{"formula": "Sc2BiSbSe6", "sg": "Cm", "xc": "r²SCAN+D3(BJ)-ATM", "mixing energy relative to ScBiSe3 and ScSbSe3 in the R3m structure [meV per atom]": -1.554}